Within DFT (LDA), a zinc-on-indium substitution (ZnIn) in InScLa (P4/nmm, tetragonal) (sublattice concentration 1/8) is found to have a DOS near E_F (about ±0.4 eV) of 1.196 states/eV per atom.